DFT results

Crystal & Symmetry & Theory & me* [m_0] \\
\hline
MgAlInSe4 & Imma & r²SCAN & 0.33 \\